Calculated properties

Ca2SnF8 in C2/m, #12 | SCAN+rVV10 | atomic volume: 13.6 Å³/atom
Mg3HgS4 in Cmmm, #65 | hybrid DFT (HSE06) | atomic volume: 18.5 Å³/atom